When the (-112) surface of triclinic TiHf3O8 in #2 (top layer 2 O, then 3 O, from the bulk band edges) is calculated with r²SCAN, the ionization energy is 7.23 eV.
We ran r²SCAN with HSE06 band edges on a Cu-site vacancy in hexagonal CuY3GeSe7 in #173 (at the chemical potential limit most favorable to the defect) and found that its formation energy E_f of the defect with charge +1 for a Fermi level at the top of the valence band is 1.11 eV, its formation energy E_f of the defect with charge 0 for a Fermi level at the top of the valence band is 1.20 eV and its formation energy E_f of the defect with charge -1 for a Fermi level at the top of the valence band is 1.44 eV.
When Nb2IrTe6 in C2/m is calculated with r²SCAN+rVV10, the monolayer total magnetic moment is 1.34 μB per formula unit, the layer height h from lowest to highest nucleus is 4.03 Å, the d_interlayer (bulk) is 6.43 Å and the shortest interatomic distance between layers is 3.54 Å.
We ran r²SCAN with HSE06 band edges on vanadium at the Li position in hexagonal lithium phosphide in #194 (Wyckoff 4f, x = 1/3, y = 2/3, z = 0.58, chemical potentials most favourable to this defect) and found that its formation energy E_f of the defect with charge +4 for a Fermi level at the top of the valence band is 1.00 eV, its formation energy E_f of the defect with charge +3 for a Fermi level at the top of the valence band is 0.38 eV, its formation energy E_f of the defect with charge +2 for a Fermi level at the top of the valence band is 0.05 eV, its formation energy E_f of the defect with charge +1 for a Fermi level at the top of the valence band is 0.43 eV, its formation energy E_f of the defect with charge 0 for a Fermi level at the top of the valence band is 1.73 eV and its formation energy E_f of the defect with charge -1 for a Fermi level at the top of the valence band is 3.46 eV.
We ran r²SCAN on the (10-10) surface of hexagonal AlPd2Y in #194 (top layer YPd2, then YPd2) and found that its workfunction is 3.48 eV.
We ran r²SCAN+rVV10 on the (010) surface of C8H12MnN10O2 in Cc (ending in H over H, 2 H, C2N (out of C2ON3), N, H, C, CN, H, ON2 (out of C2ON3) and H, from the bulk band edges) and found that its conduction band minimum below the vacuum level is 1.77 eV.
When monoclinic AuTe2F in #8 is calculated with r²SCAN+rVV10, the DOS at EF with SOC is 0.04 per eV per atom.
We ran r²SCAN on the (100) surface of antiperovskite SnCa3O (top layer a half-occupied layer of Ca2O, then CaSn, from the bulk band edges) (remark: The ionisation energy lies outside the usual range, so it may be wrong) and found that its conduction band minimum below the vacuum level is 1.51 eV.
When the (110) surface of orthorhombic MgB2C2 in #58 (top layer B, then C and B) is calculated with r²SCAN, the filled surface-state level above Ev is 0.17 eV, the offset of the empty surface band minimum below the bulk CBM is 1.12 eV and the direction-averaged surface stress (tensile positive) is 0.1 N/m.
We ran r²SCAN with HSE06 band edges on Zr on La's site in Li5La5Si4N12 in P-4b2 (site 2d at 0 0.5 0.5) (remark: further charges may be stable) and found that its ZPL position for hole capture by a center of charge 0 is 3.20 eV, its structural relaxation energy after a defect of charge 0 captures a hole is 1.25 eV, its average vibrational quantum for hole capture by a center of charge 0 is 41 meV, its HR factor S, lower limit (h⁺ capture, charge state 0) is 30.4, its classical NMP hole-capture barrier (initial charge state 0) is 0.76 eV and its luminescence band maximum for radiative capture of a hole by the defect with charge 0 is 1.95 eV.
When a Se-site vacancy in triclinic Ge8Se7S in #2 (Wyckoff position 2i (0.39, 0.41, 0.65)) is calculated with HSE06 (remark: further charges may be stable), the E(2+/0) - E_VBM is 0.56 eV and the E_CBM - E(2+/0) is 0.87 eV.
We ran r²SCAN+rVV10 with HSE06 band edges on Si at the Al position in tetragonal AlZn2AgTe4 in #121 (remark: further charges may be stable) and found that its ZPL position for hole capture by a center of charge -1 is 1.51 eV, its structural relaxation energy after a defect of charge -1 captures a hole is 0.93 eV, its luminescence band maximum for radiative capture of a hole by the defect with charge -1 is 0.57 eV and its spectral width of the emission at T = 300 K (h⁺ capture, initial q = -1) is 0.52 eV.
We ran r²SCAN on the (011) surface of orthorhombic Zn11Gd3 in #71 (top layer Zn, then Zn and Zn) and found that its workfunction is 4.08 eV.
When the (011) surface of Cu2GeTe3 in Imm2 (ending in Te over Ge) is calculated with r²SCAN+rVV10, the workfunction is 5.29 eV.
We ran r²SCAN on the (10-14) surface of rhombohedral ZnMgSeS in #160 (top layer Zn, then SeS, from the bulk band edges) and found that its conduction band minimum below the vacuum level is 3.51 eV.
When the (103) surface of tetragonal cerium oxytelluride in #139 (top layer O, then Ce, from the bulk band edges) is calculated with r²SCAN, the ionization energy is 2.86 eV.